[rev-vdW-DF2] trigonal CdGe₂I₆ (space group P3̄m1), Sb substituting for Ge, 1-in-8 replacement (remark: doubtful: the moment doesn't fit the electron count, so bands are partly filled on this k-mesh): net spin magnetization integrated over the cell = 0.697 Bohr magnetons, largest on-site spin moment = 0.183 Bohr magnetons